| crystal | space group | method | result |
|---|---|---|---|
| ordered Hg₀.₂₅Cd₀.₇₅S | Pmn2₁, No. 31 | r²SCAN+rVV10 | Pugh's ratio B/G 4.13; speed of longitudinal sound waves 3.88 km/s; S-wave velocity VS 1.66 km/s; average sound velocity 1.88 km/s; T_Debye 191 K; glass limit of κ_lat 0.47 W/m·K |
| Li₄MgPt₂Zn | P-4m2, No. 115 | r2SCAN | hyperbolic bandwidth 0.00 eV; mean ε2 over 800–2500 nm (interband only, no Drude term) 38 |